First-principles data

| formula | case | method | remark | result |
|---|---|---|---|---|
| rutile TiO2/GeO2 (001) superlattice | 7 and 1 cation planes in turn, stress-free, space group C2/m, the ideal rutile cell's axes a ≤ b | DFT-LDA | not checked against measurements | lattice parameter a 4.532 Å; b 4.532 Å; c 2.915 Å; cell volume per formula unit 29.94 Å^3; greatest deviation of any interaxial angle from 90° 0.1 deg |
| orthorhombic Pbcn (non-polar) HfO2 doped with V at a 12.5% cation-site fraction, charge balanced by cation vacancies at a 3.12% cation-site fraction | stress-free, one quasi-random Hf27V4O64 cell | r2SCAN+rVV10 | not checked against measurements | ΔE relative to the polar Pca2_1 phase 12.7 meV per formula unit |